DFT results

PET-OMat-S+D3(BJ) (machine-learned potential) run on BeCdSeTe in No. 160 finished: lowest optical phonon at the zone centre (negative if imaginary) = 40.04 cm⁻¹